Computed values

VTaC in P3m1 by PBE → theoretical density 10.75 g cm⁻³, nearest-neighbor distance averaged over all atoms 2.100 angstrom, lattice parameter along the a axis 3.028 angstrom, unit-cell parameter c 4.744 angstrom, mean V–neighbor distance (3 nearest neighbors) 2.062 angstrom